amorphous Si58Na25B17 oxide by DFT-r2SCAN (remark: a learned potential made the glass) → zero-frequency dielectric constant 4.85
a-Ge$_{18}$Sb$_{8}$Se$_{74}$ by DFT-r2SCAN (remark: a learned potential made the glass) → zero-frequency dielectric constant 9.88
a-Si$_{16}$C$_{26}$O$_{10}$H$_{48}$ (2.083 g/cm3) by DFT-r2SCAN (remark: a learned potential made the glass) → zero-frequency dielectric constant 4.89
a-(Ta$_{2}$O$_{5}$)$_{0.333}$(TiO$_{2}$)$_{0.507}$(PbO)$_{0.16}$ by DFT-r2SCAN (remark: a learned potential made the glass) → zero-frequency dielectric constant 22.4
a-(B$_{2}$O$_{3}$)$_{0.351}$(SiO$_{2}$)$_{0.649}$ by DFT-r2SCAN (remark: a learned potential made the glass) → zero-frequency dielectric constant 3.67
a-(ZnO)$_{0.876}$(Ga$_{2}$O$_{3}$)$_{0.124}$ by DFT-r2SCAN (remark: a learned potential made the glass) → zero-frequency dielectric constant 11.6
amorphous Si50B45Ti5 oxide by DFT-r2SCAN (remark: a learned potential made the glass) → zero-frequency dielectric constant 3.87
amorphous Si62Al38 oxide by DFT-r2SCAN (remark: a learned potential made the glass) → zero-frequency dielectric constant 4.98